Calculated properties

Crystal; Case; Functional; Remark; Result
an extra Ir atom in amorphous MgAl2O4; charge +1, mean over cells; HSE06 on r2SCAN geometries; "not checked against measurements; a learned potential made the glass; a lower path may be missing"; migration barrier over 10 Å from the lowest-energy site 2.85 eV
W solute at the fcc Ir Σ5 (001) twist boundary; solute coverage of 1.35 nm⁻²; RPBE; the same calculation in r2SCAN missed its lab check; lowest segregation energy E_seg,min with respect to the most stable solute site in bulk Ir (negative if bound) -0.19 eV